| formula | symmetry | case | functional | lowest optical phonon at the zone centre (negative if imaginary) [cm⁻¹] |
|---|---|---|---|---|
| antifluorite Mg2Pb | - | -1% uniaxial strain along [110] | PET-OMat-S (machine-learned potential) | 159.4 |
| WSSe | - | sheet, -2.4% biaxial strain in its plane | PET-OMAD-S (machine-learned potential) | 198.1 |
| orthorhombic Cd2HgS3 | Imm2 | -2.25% biaxial strain in the (001) plane, other dimensions held | Stillinger-Weber (force field) | 86.68 |
| orthorhombic Lu2Ga2P2SbAs | Pmm2 | - | SevenNet-0 (machine-learned potential) | 11.86 |